First-principles data

| compound | space group | case | method | remark | result |
|---|---|---|---|---|---|
| Mg₆CdBi | P-6m2, No. 187 | (0001) facet | learned potential, on a structure that it relaxed and DFT didn't | - | adsorption energy of Cl by a learned potential, on a structure that it relaxed and DFT didn't -1.06 eV; adsorption energy of OH by a learned potential, on a structure that it relaxed and DFT didn't -1.59 eV; adsorption energy of Cl less that of OH by a learned potential, on a structure that it relaxed and DFT didn't 0.52 eV |
| Ir₁₀Au₂₂Be₁₅ | Pm, No. 6 | (001) facet | DFT (r2SCAN) | on the first side of (001), next to Au | barrier to splitting adsorbed H2O in r2SCAN 1.61 eV; barrier to splitting gaseous H2O in r2SCAN 1.39 eV; energy of H2O's fragments side by side in r2SCAN 0.95 eV; transition-state energy for splitting H2O in r2SCAN 1.39 eV |